Computed values

Task: estimate the DFT-HSE06 result for F-site S (S<sub>F</sub>) in fluorite-type BaF<sub>2</sub> (remark: further charges may be stable).
Answer: charge-state transition level (0/-) referenced to the VBM 4.67 eV and charge-state transition level (0/-) under the CBM 4.09 eV

Task: estimate the r2SCAN+rVV10 result for a (101)-oriented tetragonal RbGdTe<sub>4</sub> surface (No. 125) (outermost layer Te, subsurface Te and RbGd).
Answer: on-site magnetic moment μ of the outermost Gd atoms 7.03 μB

Q: What does r2SCAN+rVV10 give for a (11-1)-oriented monoclinic AsTeSe<sub>4</sub> surface (No. 12) (outermost layer Se, subsurface Se and Se)?
A: The E<sub>vac</sub> − E<sub>F</sub> is 5.12 eV.

Q: What does DD-RSH-CAM give for a Mg-on-Zn antisite (Mg<sub>Zn</sub>) in tetragonal Mg<sub>2</sub>HgZnS<sub>4</sub> (No. 121) (remark: further charges may be stable)?
A: The charge-state transition level (2+/0) referenced to the VBM is 0.57 eV and the charge-state transition level (2+/0) under the CBM is 2.95 eV.

Task: estimate the DFT-r2SCAN result for a (101)-oriented tetragonal Ba<sub>2</sub>Ir<sub>3</sub>PdSb<sub>4</sub> surface (No. 115) (outermost layer half a layer of Ba, subsurface IrSb).
Answer: E<sub>vac</sub> − E<sub>F</sub> 2.60 eV

Q: What does r2SCAN with HSE06 band edges give for Sr vacancy in SrSiN2 (P21/c)?
A: The unpaired electron number in the q = -1 state is 1 and the unpaired electron number in the q = -2 state is 0.00.

Q: What does DFT-r2SCAN give for the Si-Si pair (Si<sub>Sc</sub>–Si<sub>Sc</sub>) in cubic Sc<sub>2</sub>O<sub>3</sub>?
A: The binding energy (Si<sub>Sc</sub> (q = +1) + Si<sub>Sc</sub> (q = +1) ⇌ (Si<sub>Sc</sub>-Si<sub>Sc</sub>) (q = +2), positive means attraction) is 0.19 eV, the binding energy (Si<sub>Sc</sub> (q = -1) + Si<sub>Sc</sub> (q = +1) ⇌ (Si<sub>Sc</sub>-Si<sub>Sc</sub>) (q = 0), positive means attraction) is 0.56 eV and the binding energy (Si<sub>Sc</sub> (q = -1) + Si<sub>Sc</sub> (q = -1) ⇌ (Si<sub>Sc</sub>-Si<sub>Sc</sub>) (q = -2), positive means attraction) is 0.28 eV.

Q: What does DFT-r2SCAN give for a (130)-oriented monoclinic SrSnGeO<sub>5</sub> surface (No. 15) (outermost layer 2 O, subsurface O)?
A: The offset of occupied surface levels above the VB edge is 1.12 eV, the E<sub>CBM</sub> − E<sub>SS</sub> (lowest unoccupied surface state) is 0.71 eV and the average surface stress (f<sub>xx</sub> + f<sub>yy</sub>)/2 (positive in tension) is 1.3 N/m.

Task: estimate the DFT-r2SCAN result for a (110)-oriented cubic CrIr<sub>3</sub> surface (No. 221) (outermost layer half a layer of Ir, subsurface CrIr).
Answer: outward relaxation of surface Ir atoms relative to the slab center -0.15 Å

Task: estimate the DFT-r2SCAN result for a (100)-oriented surface of Wadsley–Roth Nb<sub>9</sub>O<sub>21</sub>(PO<sub>4</sub>) (No. 82) (outermost layer half a layer of O, subsurface NbO<sub>2</sub>).
Answer: average surface stress (f<sub>xx</sub> + f<sub>yy</sub>)/2 (positive in tension) 1.2 N/m

Task: estimate the r2SCAN with HSE06 band edges result for Se-site N (N<sub>Se</sub>) in cubic Zn<sub>8</sub>TeSe<sub>7</sub> (No. 216) (Wyckoff position 24g (0.5, 0.25, 0.25), chemical potential limit giving the lowest defect formation energy).
Answer: E<sub>f</sub>(q = +1, E<sub>F</sub> = E<sub>VBM</sub>) 3.33 eV, E<sub>f</sub>(q = 0, E<sub>F</sub> = E<sub>VBM</sub>) 2.66 eV and E<sub>f</sub>(q = -1, E<sub>F</sub> = E<sub>VBM</sub>) 2.76 eV

Task: estimate the DFT-HSE06 result for the Ni-Al pair (Ni<sub>i</sub>–Al<sub>Si</sub>) in diamond cubic Si.
Answer: charge-state transition level (0/-) referenced to the VBM 0.68 eV and charge-state transition level (0/-) under the CBM 0.46 eV

Q: What does r2SCAN+rVV10 with HSE06 band edges give for a native Sc interstitial (Sc<sub>i</sub>) in orthorhombic Sc<sub>3</sub>GaTe<sub>6</sub> (No. 36) (remark: further charges may be stable)?
A: The unpaired electron number in the q = +3 state is 0.00, the unpaired electron number in the q = +2 state is 1 and the unpaired electron number in the q = +1 state is 0.00.

Q: What does DFT-r2SCAN give for an oxygen–copper divacancy (Va<sub>O</sub>–Va<sub>Cu</sub>) in cuprite Cu<sub>2</sub>O?
A: The binding energy (Va<sub>Cu</sub> (q = -1) + Va<sub>O</sub> (q = 0) ⇌ (Va<sub>Cu</sub>-Va<sub>O</sub>) (q = -1), positive means attraction) is -0.43 eV.

Q: What does DFT-r2SCAN give for a dilute La solute in TaW7 (Im-3m) (remark: it replaces Ta; with a chemical potential of -0.45 eV for the replaced atom)?
A: The dissolution energy from the elemental solute is 4.54 eV.

Q: What does r2SCAN with HSE06 band edges give for a vacant Mg site (Va<sub>Mg</sub>) in monoclinic Mg<sub>2</sub>Pt<sub>3</sub>O<sub>8</sub> (No. 12) (remark: further charges may be stable)?
A: The charge-state transition level (-/2-) referenced to the VBM is 1.60 eV and the charge-state transition level (-/2-) under the CBM is 1.44 eV.

Task: estimate the DFT-HSE06 result for a vacant S site (Va<sub>S</sub>) in monoclinic Si<sub>2</sub>Se<sub>3</sub>S (No. 8).
Answer: charge-state transition level (0/-) referenced to the VBM 2.83 eV and charge-state transition level (0/-) under the CBM 0.06 eV

Q: What does r2SCAN with HSE06 band edges give for a vacant Y site (Va<sub>Y</sub>) in monoclinic YP<sub>5</sub> (No. 11) (remark: further charges may be stable)?
A: The unpaired electron number in the q = 0 state is 1 and the unpaired electron number in the q = -3 state is 0.00.

Task: estimate the r2SCAN+rVV10 result for the (112) surface of Ag2GaSbTe4 (Fmm2) (ending in Te over 2 Te and, on the other side, ending in Sb over 2 Ag).
Answer: mean E<sub>surf</sub> 0.28 J/m^2 and mean direction-averaged surface stress (tensile positive) 0.5 N/m

Q: What does DFT-HSE06 give for the Zn-Cd pair (Zn<sub>Ga</sub>–Cd<sub>Ga</sub>) in zinc-blende GaP?
A: The binding energy (Fermi level at the valence band maximum, positive means attraction) is 0.24 eV, the binding energy (Fermi level in the middle of the gap, positive means attraction) is -0.35 eV, the binding energy (Fermi level at the conduction band minimum, positive means attraction) is -0.35 eV and the binding energy (neutral pair from neutral constituents, positive means attraction) is 0.24 eV.

Q: What does r2SCAN with HSE06 band edges give for O-site F (F<sub>O</sub>) in tetragonal Hf<sub>3</sub>TiO<sub>8</sub> (No. 121) (Wyckoff 8i, x = 0.21, y = 0.21, z = 0.16, growth conditions giving the defect its lowest formation energy) (remark: further charges may be stable)?
A: The E<sub>f</sub>(q = +1, E<sub>F</sub> = E<sub>VBM</sub>) is -3.52 eV.

Task: estimate the DFT-HSE06 result for the (0001) surface of ScCrS3 (R-3) (ending in Sc over 3 S, from the bulk band edges).
Answer: electron affinity (EA) 6.03 eV

Q: What does r2SCAN+rVV10 with HSE06 band edges give for Ge-site Al (Al<sub>Ge</sub>) in orthorhombic Ag<sub>2</sub>GeTeS<sub>2</sub> (No. 44)?
A: The charge-state transition level (0/-) referenced to the VBM is 0.03 eV and the charge-state transition level (0/-) under the CBM is 0.95 eV.

Task: estimate the DFT-r2SCAN result for a (001)-oriented tetragonal CaPd<sub>2</sub>P<sub>2</sub> surface (No. 139) (outermost layer half a layer of P, subsurface Ca and, on the other side, outermost layer half a layer of P, subsurface 2 Pd).
Answer: mean E<sub>surf</sub> 1.02 J/m^2 and mean direction-averaged surface stress (tensile positive) 1.0 N/m

Task: estimate the DFT-r2SCAN result for a (11-20)-oriented rhombohedral Ba<sub>3</sub>Ru<sub>2</sub>O<sub>9</sub> surface (No. 167) (outermost layer Ba<sub>3</sub>O<sub>2</sub>, subsurface O).
Answer: on-site magnetic moment μ of the outermost Ru atoms 0.87 μB

Q: What does r2SCAN with HSE06 band edges give for Bi-site Pb (Pb<sub>Bi</sub>) in monoclinic Bi<sub>6</sub>MgO<sub>8</sub>(SO<sub>4</sub>)<sub>2</sub> (No. 5) (multiplicity 4, Wyckoff letter c, fractional position 0.15, 0.51, 0.65) (remark: further charges may be stable)?
A: The charge-state transition level (0/-) referenced to the VBM is 0.96 eV and the charge-state transition level (0/-) under the CBM is 3.34 eV.

Q: What does DFT-r2SCAN give for tetragonal Pb<sub>4</sub>Zr<sub>3</sub>TiO<sub>12</sub> (No. 107)?
A: The calculated band-gap energy is 2.71 eV.

Task: estimate the DD-RSH-CAM result for N-site C (C<sub>N</sub>) in tetragonal MgGa<sub>2</sub>SiN<sub>4</sub> (No. 121).
Answer: charge-state transition level (3+/2+) referenced to the VBM 0.18 eV, charge-state transition level (3+/2+) under the CBM 4.64 eV, charge-state transition level (2+/+) referenced to the VBM 0.78 eV, charge-state transition level (2+/+) under the CBM 4.05 eV, charge-state transition level (+/0) referenced to the VBM 0.99 eV and charge-state transition level (+/0) under the CBM 3.84 eV

Task: estimate the r2SCAN with HSE06 band edges result for an As-on-Al antisite (As<sub>Al</sub>) in monoclinic Ca<sub>3</sub>Al<sub>2</sub>As<sub>4</sub> (No. 15) (optimal growth conditions for forming the defect) (remark: further charges may be stable).
Answer: E<sub>f</sub>(q = +2, E<sub>F</sub> = E<sub>VBM</sub>) 0.86 eV, E<sub>f</sub>(q = +1, E<sub>F</sub> = E<sub>VBM</sub>) 0.92 eV, E<sub>f</sub>(q = 0, E<sub>F</sub> = E<sub>VBM</sub>) 1.19 eV, E<sub>f</sub>(q = -1, E<sub>F</sub> = E<sub>VBM</sub>) 2.29 eV and E<sub>f</sub>(q = -2, E<sub>F</sub> = E<sub>VBM</sub>) 3.35 eV

Task: estimate the r2SCAN with HSE06 band edges result for Y-site Pr (Pr<sub>Y</sub>) in orthorhombic Y<sub>2</sub>W<sub>3</sub>O<sub>12</sub> (No. 60) (optimal growth conditions for forming the defect).
Answer: E<sub>f</sub>(q = 0, E<sub>F</sub> = E<sub>VBM</sub>) 0.56 eV

Task: estimate the DFT-r2SCAN result for a (112)-oriented orthorhombic Rb<sub>2</sub>Co<sub>3</sub>S<sub>4</sub> surface (No. 72) (outermost layer S, subsurface Rb).
Answer: surface energy per unit area 0.45 J/m^2

Q: What does r2SCAN+rVV10 give for the (001) surface of IrBi2 (P21/c) (ending in Bi over Bi and Ir)?
A: The outward relaxation of surface Bi atoms relative to the slab center is -0.18 Å.